When monoclinic Cs$_{2}$Cd$_{2}$InAlTe$_{6}$ (C2) is calculated with HSE06, the magnetization M is 0.00 μ_B/atom.

We ran r2SCAN on cubic Ba$_{2}$HgGe (Fm$\bar{3}$m) and found that its magnetization M is 0.00 μ_B/atom.

We ran r2SCAN+U on Rb2Cu2O3 (Ima2) and found that its magnetization M is 0.00 μ_B/atom.

We ran r2SCAN on ε-NiIn (P6/mmm) and found that its magnetization M is 0.00 μ_B/atom.

When tetragonal silicon diselenide (I$\bar{4}$2d) is calculated with r2SCAN, the magnetization M is 0.00 μ_B/atom.

We ran HSE06 on rhombohedral AgPa$_{3}$N$_{4}$SeS (R3m) and found that its magnetization M is 0.00 μ_B/atom.

When Cs2BrCl5 (P21/m) is calculated with r2SCAN, the magnetization M is 0.00 μ_B/atom.

We ran r2SCAN on rhombohedral K$_{3}$Sr$_{2}$P (R$\bar{3}$m) and found that its magnetization M is 0.00 μ_B/atom.